Computed values

4H-SiC in P63mc, interstitial N next to interstitial O, 4H polytype, charge 0, spin 1/2, about Cs symmetry, nucleus: C with 1 N at 1.35 Å, 1 O at 1.36 Å and 2 Si at 1.89 Å, 1.35 Å from the atom with the most spin
functional: DD-PBE0 on HSE06 geometries
remark: this charge is never the stable one
isotropic ¹³C hyperfine coupling a: -11.7 MHz
axial ¹³C hyperfine coupling b (A∥ = a + 2b): 21.0 MHz
net spin on the atom (in its Voronoi cell): 0.161 electrons